Relaxed structures from a DFT study of one Zr atom on free-standing monolayer 1H-MoSe2 with one Mo vacancy

They can include metastable forms and reference structures, such as a clean host or a free molecule. Learned potentials proposed many of the starting structures, and made any amorphous part.

A slab (Mo26Se54Zr), relaxed in r2SCAN+rVV10:
81
Lattice="14.8664 8.5831 0 -14.8664 8.5831 0 0 0 17" pbc="T T F"
Se 3.257 1.894 6.25
Se -1.655 4.739 6.24
Se -8.251 4.763 6.184
Se -4.947 4.761 6.198
Se 1.641 4.765 6.223
Se 4.944 4.762 6.192
Se 8.264 4.778 6.197
Se -9.885 7.622 6.194
Se -6.597 7.628 6.173
Se -3.296 7.631 6.178
Se -0.006 7.619 6.198
Se 3.296 7.628 6.18
Se 6.609 7.621 6.178
Se 9.934 7.646 6.241
Se -8.271 10.496 6.189
Se -4.958 10.497 6.18
Se -1.652 10.502 6.192
Se 1.64 10.497 6.189
Se 4.961 10.481 6.173
Se 8.269 10.486 6.198
Se 3.322 13.331 6.194
Se -3.307 13.362 6.223
Se -0.013 13.397 6.25
Se -3.294 1.901 6.26
Se -13.202 7.621 6.395
Se -0.009 1.797 6.503
Se 13.306 7.691 6.504
Mo -6.602 5.726 7.84
Mo 6.598 5.722 7.845
Mo -8.229 8.581 7.846
Mo -4.951 8.585 7.833
Mo -1.657 8.59 7.846
Mo 1.65 8.587 7.843
Mo 4.955 8.577 7.833
Mo -6.612 11.443 7.843
Mo 3.32 11.417 7.847
Mo 6.605 11.437 7.841
Mo -4.975 2.871 7.881
Mo -1.73 2.897 7.949
Mo 1.648 2.934 7.923
Mo 4.958 2.868 7.863
Mo -9.888 5.708 7.86
Mo -3.312 5.75 7.86
Mo -0.001 5.735 7.885
Mo 3.309 5.74 7.857
Mo 9.899 5.716 7.885
Mo -11.461 8.555 7.889
Mo 8.23 8.575 7.86
Mo 11.492 8.632 7.949
Mo -3.318 11.43 7.858
Mo -0.006 11.437 7.863
Mo 1.726 14.229 7.889
Mo -1.717 14.271 7.923
Se -8.236 4.754 9.505
Se -4.971 4.797 9.515
Se 4.959 4.778 9.513
Se 8.232 4.756 9.514
Se -9.813 7.604 9.536
Se -6.583 7.63 9.5
Se 6.58 7.621 9.507
Se -3.31 7.656 9.508
Se -0.003 7.657 9.514
Se 3.308 7.651 9.502
Se -11.539 10.495 9.526
Se -8.248 10.491 9.506
Se -4.973 10.475 9.502
Se -1.659 10.481 9.513
Se 1.656 10.479 9.507
Se 4.967 10.468 9.5
Se 8.226 10.488 9.515
Se 0.008 13.328 9.527
Se 3.374 13.278 9.537
Se -3.385 1.953 9.598
Se -1.69 4.849 9.556
Se 1.677 4.854 9.557
Se 9.821 7.621 9.556
Se -3.366 13.285 9.557
Se -12.977 7.492 9.699
Se -0.017 2.194 9.792
Se 12.957 7.5 9.793
Zr -14.847 8.571 10.827

A slab (Mo26Se54Zr, net moment 2 μB), relaxed in r2SCAN+rVV10:
81
Lattice="14.8664 8.5831 0 -14.8664 8.5831 0 0 0 17" pbc="T T F"
Se -8.268 4.773 6.208
Se -4.952 4.76 6.198
Se -1.656 4.79 6.212
Se 1.655 4.77 6.219
Se 4.948 4.755 6.199
Se -9.922 7.631 6.243
Se -6.611 7.622 6.187
Se -3.304 7.637 6.183
Se 0.002 7.634 6.195
Se 3.301 7.637 6.181
Se 6.599 7.625 6.183
Se 9.889 7.621 6.211
Se -8.271 10.482 6.201
Se -4.964 10.488 6.181
Se -1.644 10.503 6.199
Se 1.653 10.504 6.201
Se 4.96 10.497 6.187
Se 8.267 10.491 6.198
Se -6.611 13.347 6.195
Se -3.305 13.347 6.218
Se 3.297 13.359 6.243
Se -3.266 1.885 6.254
Se -11.586 10.467 6.26
Se 0.009 13.383 6.26
Se -0.003 1.879 6.44
Se 13.235 7.645 6.439
Se -13.31 7.684 6.524
Mo 6.6 5.721 7.847
Mo -4.959 8.583 7.84
Mo -1.655 8.589 7.847
Mo 1.656 8.59 7.849
Mo 4.953 8.586 7.84
Mo -6.612 11.436 7.849
Mo -4.963 2.865 7.869
Mo 1.704 2.934 7.92
Mo -1.663 2.959 7.904
Mo -9.897 5.713 7.897
Mo -6.602 5.72 7.854
Mo -3.316 5.749 7.859
Mo -0.002 5.747 7.876
Mo 9.888 5.711 7.875
Mo 3.312 5.751 7.857
Mo 11.472 8.543 7.904
Mo -11.499 8.582 7.944
Mo -8.234 8.576 7.869
Mo 8.229 8.58 7.859
Mo -9.899 11.445 7.878
Mo -3.325 11.422 7.857
Mo 0.005 11.432 7.878
Mo 3.322 11.425 7.869
Mo 6.611 11.439 7.854
Mo -1.691 14.223 7.919
Mo 1.685 14.25 7.944
Se -3.321 1.916 9.525
Se -8.233 4.753 9.525
Se -4.96 4.777 9.518
Se 4.963 4.785 9.515
Se 8.232 4.752 9.514
Se 1.682 4.861 9.549
Se -6.582 7.622 9.515
Se 6.58 7.624 9.508
Se -3.313 7.655 9.508
Se 0 7.66 9.514
Se 3.31 7.653 9.51
Se -8.239 10.489 9.522
Se -4.973 10.472 9.51
Se -1.663 10.475 9.515
Se 1.662 10.473 9.522
Se 4.974 10.471 9.515
Se 8.248 10.489 9.518
Se -3.37 13.278 9.549
Se 3.348 1.941 9.568
Se -1.679 4.865 9.551
Se -9.82 7.615 9.567
Se 9.813 7.604 9.551
Se -0.008 13.296 9.567
Se 3.361 13.279 9.567
Se 0.01 2.193 9.745
Se -1.895 16.06 9.744
Se -12.964 7.485 9.795
Zr -0.014 0.007 10.819

A slab (Mo26Se54Zr), relaxed in r2SCAN+rVV10:
81
Lattice="14.8664 8.5831 0 -14.8664 8.5831 0 0 0 17" pbc="T T F"
Se 3.309 1.911 6.841
Se -0.007 2.03 6.802
Se -8.241 4.761 6.843
Se -4.951 4.768 6.841
Se -1.661 4.827 6.829
Se 1.664 4.803 6.843
Se 4.949 4.771 6.843
Se 8.238 4.756 6.844
Se -9.875 7.623 6.843
Se -6.595 7.62 6.837
Se -3.305 7.642 6.841
Se 0.002 7.65 6.842
Se 3.302 7.646 6.836
Se 6.59 7.624 6.842
Se 9.85 7.608 6.83
Se 13.105 7.567 6.825
Se -8.261 10.484 6.844
Se -4.969 10.478 6.842
Se -1.654 10.494 6.842
Se 1.653 10.495 6.84
Se 4.965 10.483 6.841
Se 8.261 10.488 6.843
Se -3.354 13.31 6.829
Se 3.351 13.315 6.827
Se 1.754 16.145 6.801
Se -3.294 1.902 6.865
Se -0.001 13.364 6.865
Zr 0.034 0.019 8.5
Mo -4.956 2.864 8.503
Mo 1.682 2.9 8.5
Mo 4.954 2.861 8.501
Mo -1.657 2.958 8.502
Mo -6.594 5.72 8.502
Mo -3.309 5.74 8.502
Mo -0.003 5.748 8.501
Mo 6.595 5.719 8.503
Mo 9.886 5.708 8.504
Mo 3.308 5.751 8.5
Mo 11.465 8.542 8.503
Mo -11.513 8.591 8.5
Mo -8.232 8.572 8.501
Mo -4.958 8.578 8.503
Mo -1.655 8.594 8.502
Mo 1.656 8.596 8.501
Mo 4.95 8.584 8.502
Mo 8.235 8.578 8.504
Mo -6.616 11.436 8.503
Mo -3.32 11.427 8.503
Mo 0.001 11.443 8.502
Mo 3.316 11.431 8.501
Mo 6.615 11.437 8.502
Mo -1.738 14.242 8.502
Mo 1.735 14.251 8.501
Mo 4.976 14.29 8.501
Se -3.293 1.903 10.14
Se 0.001 13.364 10.138
Se 3.308 1.91 10.159
Se -0.006 2.029 10.199
Se -8.242 4.761 10.161
Se -4.951 4.768 10.164
Se -1.659 4.827 10.174
Se 1.664 4.802 10.157
Se 4.947 4.77 10.16
Se 8.237 4.756 10.163
Se -9.876 7.624 10.159
Se -6.596 7.621 10.167
Se -3.305 7.642 10.163
Se 0.003 7.649 10.161
Se 3.301 7.644 10.167
Se 6.589 7.624 10.164
Se 9.85 7.609 10.178
Se 13.108 7.567 10.179
Se -8.262 10.483 10.16
Se -4.969 10.478 10.164
Se -1.652 10.493 10.162
Se 1.653 10.495 10.163
Se 4.965 10.483 10.163
Se 8.261 10.489 10.163
Se -3.352 13.31 10.178
Se 3.35 13.315 10.175
Se 1.755 16.146 10.199
